Q: What does PBEsol give for InBN2 (I-42d) (remark: doubtful: two programs disagree under PBEsol)?
A: The direction-averaged hole mass mh (harmonic mean) is 0.489 m_0.

Task: estimate the mTASK result for LiScRhSb (F-43m).
Answer: direction-averaged hole mass mh (harmonic mean) 0.270 m_0